Computed values

crystal & space group & system & method & average DOS within approximately ±0.4 eV of the Fermi level [states/eV per atom] \\
\hline
Ga$_{3}$AlN$_{3}$P & P3m1 & neutral vacant Ga site (site 4 of 6), simulation box of 48 atoms & mBEEF & 0.171 \\
Ta$_{2}$Si & I4/mcm & Mg at the Si position, with 25% magnesium & HSE12s & 0.472 \\